vanadium monocarbide in Fm3̄m, in tension along [111], other stresses relaxed | r²SCAN (remark: run without spin, though a magnetic state lies lower at the highest stress; past the first instability in r2SCAN) | interatomic distance of the most elongated V-C neighbor pair at 10% strain in tension 2.118 Å | interatomic distance of the most elongated V-C neighbor pair at 12.5% strain in tension 2.131 Å | interatomic distance of the most elongated V-C neighbor pair at 15% strain in tension 2.145 Å | interatomic distance of the most elongated V-C neighbor pair at 17.5% strain in tension 2.159 Å | interatomic distance of the most elongated V-C neighbor pair at 20% strain in tension 2.172 Å | interatomic distance of the most elongated V-C neighbor pair at 22.5% strain in tension 2.184 Å
MoOF₄(ads) → MoOF₃(ads) + F(ads) on Mo(110) at an Al precoverage of 14.3 nm⁻², 1.12 nm² cell | harmonic transition-state theory on optB88-vdW//rev-vdW-DF2 (remark: the same calculation in rev-vdW-DF2 missed its lab check on clean surfaces' barriers; an adsorbed state may be short-lived; it may split as it lands; may be too fast, as any rise to the separated fragments isn't counted) | log10 of the rate constant of the forward reaction in s⁻¹ at 200 °C 9.7 | log10 of the rate constant of the forward reaction in s⁻¹ at 300 °C 10.3 | log10 of the rate constant of the forward reaction in s⁻¹ at 400 °C 10.7
splitting of surface-bound Co(CH₂CHCH₂)(CO)₃ into adsorbed Co(CH₂CHCH)(CO)₃ and one hydrogen adatom on the silicon-terminated (111) face of CoSi₂ precovered with 6.1 cobalt atoms per square nanometer, 1.49 nm² cell | harmonic transition-state theory on RPBE//rev-vdW-DF2 (remark: a bond is so stretched that an adsorbate may be little more than its pieces; may be too fast, as any rise to the separated fragments isn't counted; further bonds break past the saddle) | log10 of the rate constant of the forward reaction in s⁻¹ at 200 °C -0.8 | log10 of the rate constant of the forward reaction in s⁻¹ at 300 °C 1.6 | log10 of the rate constant of the forward reaction in s⁻¹ at 400 °C 3.4
O vacancy near the Al₂O₃/As-terminated In₀.₅Ga₀.₅As(001) interface, 1.8 Å into the amorphous Al2O3 from interface 1, the upper As-terminated (001) face of In0.5Ga0.5As against Al2O3, total charge 0, reaction: the O vacancy + H2 → 2 H on its cations | r²SCAN + transition-state theory with a kT/h prefactor (remark: one path at one site in one model; not checked against measurements) | common logarithm of the zero-point-corrected back-reaction rate in s⁻¹ at 125 °C -10.0 | common logarithm of the zero-point-corrected back-reaction rate in s⁻¹ at 400 °C -0.4
O/Ru(0001) at θ = 1/4 ML, hcp hollow sites, (2×2), band of the in-plane vibration of H bonded to three Ru (the higher in wavenumber of 2 such; one mode per cell) at the reacting site after the step RuCp2 → C10H9Ru* + H* (RuCp2 dissociates at a C-H bond of a ring), 1.0 nm² cell | r²SCAN+rVV10 (remark: such values missed their lab check in r2SCAN+rVV10; the product may have lower forms) | harmonic frequency ω 921 cm⁻¹ | harmonic frequency with H replaced by D 652 cm⁻¹
gallium(III) arsenide in F4̄3m, Li interstitial at the As-core 90° Shockley partial dislocation, Burgers vector 1/6⟨112⟩, line along ⟨110⟩, glide plane (111), core structure: glide set, with the double-period reconstruction, one defect per 16.0 Å of line | r²SCAN (remark: this method missed its lab check in Si; the core shifts or is rebuilt, so it depends on the defects' spacing; includes the potential of a charged line, which depends on the cell) | dislocation binding energy with the Fermi level at the middle of the band gap, positive if attractive, defect charge +1 in the bulk and -3 at the dislocation core 0.48 eV | binding energy to the dislocation in charge state +1 (positive = attractive) -0.05 eV
aluminium in Fm3̄m, atomic Cl adsorbate on the (111)-oriented surface, unreconstructed, with the B step (close-packed, with a triangular microfacet), on the vicinal (332) surface with terraces 13.1 Å wide, one Cl per 8.5 Å of step, with Cl in the terrace's middle, bonded to 1 Al of the terrace | PBEsol | height relative to the unrelaxed terrace 2.69 Å | nearest Cl–Al separation 2.18 Å
gas-phase ion-pair formation e⁻ + Pt(NH2)(acac) → Pt(acac)⁺ + NH2⁻ + e⁻, acac: acetylacetonato | PBE0-D3(BJ)//ωB97X-D3(BJ) (remark: not checked against measurements) | 0 K thermochemical threshold energy 10.00 eV
2-atom zinc cluster on the (110) surface of tantalum, lowest heaped or upright form | r²SCAN+rVV10 | shortest Zn-Zn internuclear distance in the cluster 2.47 Å | shortest bond length to surface Ta 2.68 Å | net Bader charge of the cluster -0.13 e | net Hirshfeld spin moment of the cluster 0.0 Bohr magnetons | cluster adhesion energy referenced to the unrelaxed gas-phase cluster in its supported shape (positive means bound) 2.70 eV
diamond(100)-(2×1), with one H on each dimer atom, etch step (*C)2(*CH)CH + Cl(g) → (*C)2(*CH)C• + HCl(g) (Cl• taking H), 1.01 nm² cell | RPBE//r²SCAN+rVV10 (remark: r2SCAN+rVV10 missed its lab check on barriers; no saddle was found; semilocal DFT tends to lower or remove radicals' barriers; the gas has taken charge in one state, which semilocal DFT tends to put too low) | activation energy from the adsorbed state 0.70 eV
H-terminated Si(100)-(2×1) (one H per dimer atom), band of the bend of SiH bonded to three Si (8 modes per cell) at the reacting site after the step Si-H* + Ru(EtCp)(dmpd) → Si-Ru(EtCp)* + Hdmpd (dmpd = 2,4-dimethylpentadienyl), 1.2 nm² cell | PBEsol (remark: the product may have lower forms) | intensity-weighted band centre (harmonic) 587 cm⁻¹
Ni(CH₂CHCH)* dissociation to Ni* + CH₂CHCH* on the Al/Ni-terminated (110) surface of NiAl with a precoverage of 6.4 Al(CH₃) per nm², 0.94 nm² cell | optB88-vdW//rev-vdW-DF2 (remark: this method puts whole depositions too far uphill; the layer rearranges into a higher form than its reference, and a lower one may exist; an adsorbed state may be short-lived) | energy change of the surface reaction, each species adsorbed on its own 0.00 eV
bare β-Ga₂O₃(010), ordered monolayer of the thiol C4H10S (R-SH → RS* + H*, R = butyl, H* on a surface anion), 4.37 molecules per nm², 3 per cell | r²SCAN+rVV10 on rev-vdW-DF2 geometries (remark: this kind of calculation missed its lab check; such changes were mostly too negative) | change in work function after coating, taken as the vacuum-level step with band bending neglected -1.44 eV
sphalerite zinc(II) selenide, Ti_Zn, charge +2, atom: Zn with 4 Se at 2.42 to 2.58 Å, 4.1 Å from the defect | PBEsol ΔSCF on r²SCAN geometries (remark: such values missed their lab check, which had only other elements) | Zn 2p binding energy shift with respect to the pristine bulk 0.68 eV
Si₄₀O₄₀N₁₈C₁₀H₁₄ model of amorphous SiOCN with 11 at.% hydrogen, reaction Si-N + CH3OH → Si-OCH3 + H-N of one molecule with one Si-N bond, at the bond with the lowest transition state found | r²SCAN+rVV10 (remark: barely checked against measurements; the glass is a bond-switching model; probably about 0.2 eV too low, to judge by coupled cluster on molecules; the attacked bond doesn't fully break) | reaction barrier measured from the molecule's most stable state beside the bond 0.85 eV
Ta₄N₅ in I4/m, Yᵢ | optB86b-vdW on r²SCAN geometries (remark: not checked against measurements) | E_sol(Y) vs. bulk Y -0.30 eV